First-principles data

orthorhombic Mg₄SiAs (Cmmm), (310) facet / DFT-r2SCAN (remark: perhaps lowered by a distortion) / surface energy 0.41 J/m2
tetragonal Sc₅Zr₂AlC₆O₂ (I4/mmm) / DFT-r2SCAN / net magnetic moment 0.00 μB/atom
Nb2MoSiTe6 (Pnma), temperature: 300 / Boltzmann equation in r²SCAN+rVV10 / mean lattice thermal conductivity at 300 K by the Boltzmann equation in r2SCAN 10.05 W/(m K) / lattice thermal conductivity in its worst direction at 300 K by the Boltzmann equation in r2SCAN 1.52 W/(m K) / ratio of the lattice thermal conductivity in r2SCAN with dispersion forces at 300 K in the best direction to that in the worst 10.1 / mean width of the phonons, as a share of their frequency, in r2SCAN with dispersion forces at 300 K 0.7 % / share of the lattice thermal conductivity that is tunnelling between modes at 300 K by the Boltzmann equation in r2SCAN 1.00 %
monoclinic LuCu₃In₂O₆ (C2/m), temperature: 300, grain: 50 / DFT-HSE06 / lattice thermal conductivity in its best direction at 300 K by the Boltzmann equation in HSE06 31.50 W/(m K) / mean lattice thermal conductivity with one isotope of each element at 300 K by the Boltzmann equation in HSE06 22.28 W/(m K) / share of the heat-carrying phonons' scattering that is by four-phonon collisions at 300 K by the Boltzmann equation in HSE06 9.0 % / free path beyond which half of the heat is carried at 300 K by the Boltzmann equation in HSE06 249.1 nm / lattice thermal conductivity along a at 300 K by the Boltzmann equation in HSE06 17.97 W/(m K) / lattice thermal conductivity along b at 300 K by the Boltzmann equation in HSE06 16.66 W/(m K)